Calculated properties

We ran r2SCAN+rVV10 on polar orthorhombic (Pca21) Hf0.5Zr0.5O2 with Y on 6.25% of the cation sites and F on 3.12% of the anion sites (zero stress, single Hf15Zr15Y2O62F2 SQS, single domain, axis 1 ∥ long axis, axis 3 ∥ P (fluorite reference)) (remark: not checked against measurements) and found that its stiffness matrix element C44 is 90 GPa, its stiffness matrix element C55 is 90 GPa and its stiffness matrix element C66 is 126 GPa.
When an O atom (bonded to 1 H at 0.98 Å and 2 Si at 1.74 Å; bonded to the added H; 5.2 Å into the amorphous SiO2 from the interface) at interstitial H (charge +1; 5.1 Å into the amorphous SiO2 from the interface) in a stack of Si(111) with an overlayer of SiO2 is calculated with HSE06 ΔSCF (remark: atoms' shifts narrowly missed their lab check; one small model of the interface), the O 1s CLS vs. the same atom with the defect absent is 4.21 eV.
When gaseous Co(tmeda) (name: (tetramethylethylenediamine)cobalt) is calculated with binary-encounter-Bethe (BEB) theory on Hartree-Fock orbitals with an ωB97M-V threshold (remark: not checked against measurements; its ionization threshold is unsure; Hartree-Fock's electronic state may differ from DFT's; a ground state's spin is unsure), the total electron impact ionisation cross-section at 50 eV is 23.2 Å², the total electron impact ionisation cross-section at 70 eV is 24.6 Å², the total electron impact ionisation cross-section at 100 eV is 24.1 Å², the total electron impact ionisation cross-section at 200 eV is 19.6 Å², the total electron impact ionisation cross-section at 500 eV is 12.0 Å² and the total electron impact ionisation cross-section at 1000 eV is 7.41 Å².
When the gas-phase reaction SiH3Et → SiH4 + C2H4 is calculated with PBE0-D3(BJ), the modulus of the imaginary harmonic frequency of the transition structure is 1045 cm-1, the C-H distance of the breaking bond at the TS is 1.612 Å, the Si-C distance of the breaking bond at the TS is 2.192 Å and the RTS(Si-H) for bond formation is 1.603 Å.
When the initial uptake of bis(tert-butylimido)bis(dimethylamido)molybdenum after the inhibitor trimethoxy(propyl)silane (100 Pa; a full layer wherever it stays) on bare TiN(100) surface versus an amorphous SiO2 surface with 4.1 OH per nm² (under 10 Pa of precursor) is calculated with transition-state theory on optB88-vdW//r2SCAN+rVV10 (no better than guessing on published processes) (remark: r2SCAN+rVV10 missed its lab check on sticking probabilities; first steps on ideal surfaces, not a film's selectivity; one patch of a glass that a learned potential made; the slab has a lower form; this approach missed its lab check on selectivity; uptake on SiO2 may be too high; uptake on TiN(100) may be too high), the log10 of the uptake rate ratio, TiN(100) versus SiO2, 250 °C is 49.7 and the log10 of the uptake rate ratio, TiN(100) versus SiO2, 350 °C is 43.6.
We ran r2SCAN-D4//ωB97X-D3(BJ) on the ZrO⁺ + I + 2e⁻ channel in electron ionization of gaseous ZrOI (remark: not checked against measurements) and found that its 0 K thermochemical threshold energy is 10.30 eV.
We ran rev-vdW-DF2//r2SCAN+rVV10 on the removal of one surface atom as Ir(g) on N-covered Ir(111) at a coverage of 15.7 N atoms/nm², starting from the clean surface (0.76 nm² supercell) (remark: not checked against measurements; a rebuilt layer, which a real surface needn't reach; an upper bound) and found that its lowest-energy removal cost among the sites examined, any ligands taken off the surface is 8.90 eV.
When Rh2Si [Pnma, orthorhombic] (0.2 atomic percent excess rhodium) is calculated with r2SCAN + transition-state theory with r2SCAN vibrations (remark: this method missed its lab check on diffusion in compounds; a lower path may exist), the diffusion activation energy Q in the a direction at 300 °C for net transport of entire formula units (not tracer diffusion) is 3.36 eV, the log10 Da of whole formula units (Da in cm²/s, net transport along a, not tracer) at 100 °C is -45.3, the log10 Da of whole formula units (Da in cm²/s, net transport along a, not tracer) at 300 °C is -29.8, the log10 Da of whole formula units (Da in cm²/s, net transport along a, not tracer) at 400 °C is -25.5, the pre-exponential factor of the net-transport (non-tracer) diffusion coefficient of whole formula units along the a axis is 0.6 cm²/s and the activation volume of the non-tracer, net-transport diffusivity of entire formula units in the [100] direction is 1.02 atomic volumes.
We ran DFT-r2SCAN on a Zn atom (bonded to 4 O; 3.67 Å from the defect) at an O vacancy (charge +2; the missing O was bonded to 1 In and 3 Zn; nearest metals In at 2.1 Å, Zn at 2.3 Å, Zn at 2.5 Å, Zn at 2.8 Å and Ga at 3.4 Å) in amorphous multicomponent oxide with In, Ga and Zn cations in a mole ratio of 1:1:2 (remark: such values missed their lab check; a learned potential made the glass) and found that its nuclear quadrupole coupling constant C_Q of ⁶⁷Zn is -27.0 MHz and its EFG asymmetry parameter η is 0.39.
We ran rev-vdW-DF2 with HSE06 band edges on arsenic replacing nitrogen in YAl3N4 [Cm, monoclinic] (ordered alloy, Wyckoff position 2a, coordinated by 4 Al at an average distance of 2.02 Å, chemical potentials referenced to the elemental phases) (remark: a lower state may be missing; not checked against measurements) and found that its ΔHf (EF = E_VBM + Eg/2) is 1.86 eV and its q minimizing the formation energy E_f(q) at EF = Eg/2 above the VBM is 0.00 e.
When platinum replacing silicon in alpha-quartz silicon dioxide [P3221, trigonal] (most stable configuration of each charge state) is calculated with DD-r2SCAN (remark: a doubtful state; not checked against measurements), the acceptor ionization energy (0/-) is 4.75 eV.
When gaseous CrO2I2⁺ (doublet, rearranged, cation of: diiododioxochromium) is calculated with ωB97X-D3(BJ), the minimum Cr-O distance is 1.540 Å and the minimum Cr-I distance is 2.657 Å.
When nitrogen interstitial migration in m-zirconium oxide (path: the lowest for long-range travel within one plane, charge +3) is calculated with DFT-r2SCAN (remark: not checked against measurements), the migration barrier Em is 1.93 eV, the activation volume for migration (positive when the barrier increases with pressure) is 4.8 Å3, the strain derivative of the migration barrier for biaxial strain in the (001) plane (tensile positive) is -83 meV/% and the strain derivative of the migration barrier for uniaxial stress along [100] (tensile strain positive) is -21 meV/%.
We ran RPBE on Co migration by the vacancy mechanism in hcp Co [P63/mmc] (path: a nearest-neighbour hop in the basal plane) and found that its migration barrier Em is 0.84 eV.
We ran DFT-r2SCAN on a Ga atom (bonded to 5 O; 2.04 Å from the defect) at an O vacancy (charge +2; the missing O was bonded to 3 In and 1 Ga; nearest metals Ga at 2.0 Å, In at 2.3 Å, In at 2.5 Å, In at 2.7 Å and In at 3.3 Å) in amorphous indium-gallium oxide (1:1 In:Ga) (remark: such values missed their lab check; a learned potential made the glass) and found that its ⁷¹Ga NMR quadrupolar coupling parameter C_Q is -23.6 MHz and its EFG asymmetry parameter η is 0.08.
We ran DFT-r2SCAN on Sn on Al's site in wurtzite AlN [P63mc] (charge +1) and found that its Sn displacement from the ideal lattice site is 0.02 Å.
We ran transition-state theory on optB88-vdW//r2SCAN+rVV10 on the reaction pyrrole → C4H4N* + H* (by C-H scission, with the H going to the surface's N) on pristine TiN(100) (at a gas pressure of 10 Pa, in a 1.16 nm² simulation cell) (remark: r2SCAN+rVV10 missed its lab check on sticking probabilities; its electronic state is in doubt; the product can fall back, so it assumes a further step that takes 1 s; with estimated vibrations) and found that its log10 of the net rate per site in s⁻¹ at 150 °C, ignoring competing reactions is -17.4, its log10 of the net rate per site in s⁻¹ at 250 °C, ignoring competing reactions is -16.5, its log10 of the net rate per site in s⁻¹ at 350 °C, ignoring competing reactions is -15.8 and its log10 of the net rate per site in s⁻¹ at 450 °C, ignoring competing reactions is -15.3.
When the gas-phase dissociation Ru(allyl)⁻ → Ru⁻ + allyl is calculated with ωB97M-V//ωB97X-D3(BJ) (remark: not checked against measurements; a ground state's spin is unsure; spin-contaminated; lacks the spin-orbit correction; an atom's spin-orbit lowering may be too small), the ΔE of dissociation at 0 K is 2.15 eV.
We ran DD-RSH-CAM on lanthanum replacing aluminum in alpha-aluminum trifluoride [R-3c, rhombohedral] (remark: less sure for a partly filled d or f shell; the carriers may be the host's own; a charge may not be stable; the host's gap may be too wide) and found that its (2+/+) CTL above the VBM is 3.36 eV and its (2+/+) CTL below the CBM is 12.16 eV.
When the reaction Ru(C2H5)Cp(CO)2* + O* → Ru(C2H5)Cp(CO)* + CO2* on Ru(0001) is calculated with rev-vdW-DF2 (remark: this method missed its lab check; the saddle is only one stage's, and another may be higher; DFT didn't follow the whole path), the reaction barrier referenced to the separately adsorbed reactants is 1.56 eV.
When argon on a lattice site in elemental silver [Fm-3m, cubic] is calculated with RPBE + defect scattering theory, the dρ_0/dc (c → 0) is 5.02 μΩ cm per at.%.
When the gas-phase reaction CoCl2(CO) → CoCl2 + CO is calculated with CCSD(T)//PBE0-D3(BJ) (remark: a ground state's spin is unsure; the program warned about an electronic state), the bond dissociation enthalpy at 298 K is 36.0 kJ/mol.
We ran ωB97M-V//ωB97X-D3(BJ) on the gas-phase dissociation InMe3(NCMe)⁺ → InMe3 + MeCN⁺ (NCMe: acetonitrile) (remark: not checked against measurements) and found that its ΔE of dissociation at 0 K is 5.10 eV.
We ran r2SCAN+rVV10 on rescaled rev-vdW-DF2 geometries on a substitutional phosphorus impurity on a host site 2.2 Å below the stepped (211) face of rhodium (remark: the same calculation in rev-vdW-DF2 missed its lab check on pure metals; the slab may have a lower magnetic state) and found that its ΔE_sub (P from PH3(g) − 3/2 H2(g), Rh to Rh(s)) is -0.79 eV and its E_segr from a like site at 4.5 Å depth to this site (negative if exothermic) is -0.54 eV.
We ran r2SCAN+rVV10 on rescaled r2SCAN geometries on one F atom captured by the Al monovacancy in platinum dialuminide [Fm-3m, cubic] (F adjacent to 2 Al, after one lattice Pt hops into the Al vacancy, counting the cost of creating the vacancy, HF as F source with H2 evolved, pure Al as sink for the removed atom) (remark: not checked against measurements) and found that its dissolution energy neglecting zero-point vibrations is 2.42 eV and its energy of solution corrected for zero-point vibrations using r2SCAN frequencies is 2.35 eV.
When an In atom (bonded to 6 O; 2.72 Å from the defect) at interstitial H (charge +1; as a hydroxyl; nearest metals Ga at 2.4 Å, Zn at 2.7 Å, In at 2.7 Å, Ga at 2.8 Å and In at 3.0 Å) in amorphous multicomponent oxide with In, Ga and Zn cations in a mole ratio of 1:2:1 is calculated with DFT-r2SCAN (remark: not checked against measurements; a learned potential made the glass; without the cell's charged background, about 0.2 eV higher per unit of positive charge; with the core hole its sign may differ), the initial-state In 1s core-level shift (CLS) from the mean In binding energy in the defect-free film is 0.06 eV and the initial-state In 1s core-level binding energy shift relative to the same atom in the defect-free structure is 0.36 eV.
We ran DFT (LDA) on a perovskite SrTiO3 supercell of 4 formula units with 1 Ti replaced by Sc and another 1 by Nb (most favorable arrangement found, cell and ions relaxed, space group P1, referred to pseudo-cubic axes a ≤ b ≤ c) (remark: the same calculation in PBEsol on the r2SCAN+rVV10 structure missed its lab check) and found that its a-axis high-frequency permittivity ε∞ is 5.59, its b-axis optical permittivity is 5.60 and its cc component of the high-frequency dielectric tensor ε∞ is 5.63.
When an isolated pair of neutral Zr and Bi atoms (lowest electronic state found, relative to the separate atoms) is calculated with scalar-relativistic LDA (remark: not checked against measurements; lacks spin-orbit coupling, which matters here), the interaction energy at a separation of 1.8 Å is 9.896 eV, the interaction energy at a separation of 2 Å is 1.709 eV, the interaction energy at a separation of 2.2 Å is -2.181 eV and the interaction energy at a separation of 2.4 Å is -3.673 eV.
We ran CCSD(T)//PBE0-D3(BJ) on the gas-phase reaction PtO2 → Pt + O2 (remark: the same calculation in ωB97M-V missed its lab check on main-group barriers) and found that its transition-state enthalpy relative to reactants at 298 K, one step is 401.8 kJ/mol.
When CHCHCHCH* → CHCHCH* + CH* on Al-terminated θ-CuAl2(001) is calculated with r2SCAN+rVV10//rev-vdW-DF2 (remark: not checked against measurements), the ΔrE for separately adsorbed species is -0.69 eV.
When the gas-phase reaction WF6 + Si(NH2)4 → W(NH2)F5 + SiF(NH2)3 (second reactant: a molecular model of an amino group; surface modeled: silicon nitride) is calculated with PBE0-D3(BJ)//ωB97X-D3(BJ) (remark: not checked against measurements), the ΔH of reaction at 298 K is -47.4 kJ/mol.
We ran rev-vdW-DF2//r2SCAN+rVV10 on the reaction Hf(NMe2)4 → HfC8H24N4(H)* (in which the surface's O-H bond parts, with what it took from the surface in brackets; Hf(NMe2)4 = tetrakis(dimethylamido)hafnium) at a full inhibitor layer of ethanol (bound by EtOH + OH* → C2H5O* + H2O; 5.9 per nm²), less one molecule per cell, on amorphous HfO2 with 6.7 OH per nm² (1.19 nm² cell) (remark: not checked against measurements; a product has no bond to the surface, and might desorb; one patch of a glass that a learned potential made) and found that its reaction energy before product desorption, relative to the separated reactants is -0.05 eV.